First-principles data

| Compound | Space group | Functional | net magnetic moment μ [μB per atom] |
|---|---|---|---|
| Ti8AlSb2 | C2/m | r2SCAN | 0.00 |
| TlBi₂NiO₆ | #146 | r2SCAN+U | 0.30 |